{"formula": "WC-type hafnium monosulfide", "sg": "P-6m2, no. 187", "xc": "r²SCAN", "5d-projected local density of states at the Fermi level per eV per hafnium atom": 0.11, "3p-projected local density of states at the Fermi level per eV per sulfur atom": 0.002}
{"formula": "Pt-Au compound Pt5Au", "sg": "C2/m, no. 12", "xc": "r²SCAN", "imaginary part of the dielectric constant due to interband transitions at 0.5 eV": 163, "imaginary part of the dielectric constant due to interband transitions at 0.75 eV": 82, "imaginary part of the dielectric constant due to interband transitions at 1 eV": 52, "imaginary part of the dielectric constant due to interband transitions at 1.25 eV": 35, "imaginary part of the dielectric constant due to interband transitions at 1.5 eV": 28, "imaginary part of the dielectric constant due to interband transitions at 2 eV": 19}
{"formula": "ErAlTeO6", "sg": "P-31c, no. 163", "xc": "r2SCAN shifted to the HSE06 gap", "remark": "4f levels left out", "threshold energy for direct absorption of 1 per micrometer [eV]": 5.87, "computed E_onset − Eg [eV]": 0.30, "threshold energy for direct absorption of 10 per micrometer [eV]": 6.18, "α at 589 nm (direct transitions only) [per μm]": 0.00, "ideal solar cell efficiency for a 0.5 μm thick absorber with direct absorption only [%]": 0.0}
{"formula": "Mg-Ag-Au compound MgAg2Au8", "sg": "C2/m, no. 12", "xc": "r²SCAN", "remark": "metallic, and in good metals electrons carry most of the heat", "bulk/shear modulus ratio": 4.44, "longitudinal speed of sound [km/s]": 3.33, "speed of sound (transverse waves) [km/s]": 1.39, "average acoustic velocity [km/s]": 1.57, "T_Debye [K]": 180, "glass limit of κ_lat [W/m·K]": 0.51}